compound  space group  case  method  remark  result
hexagonal MoTiS4  #187  -  DFT-LDA  doubtful: it includes the strain energy of another functional's geometry  E_form -1.19 eV atom⁻¹
orthorhombic ordered Sn0.5Ge0.5O2  #65  (010)-plane biaxial strain: +1.5%  GW (G₀W₀@PBE)  -  calculated minimum direct energy gap 1.529 eV
monoclinic SnHfGeSi3N8  #6  pressure: 1.5 GPa  DFT (PBE)  -  effective mass of electrons 0.39 m_e
Al5PAs2Sb2  Imm2  -  DFT (PBE)  -  effective mass of electrons 0.35 m_e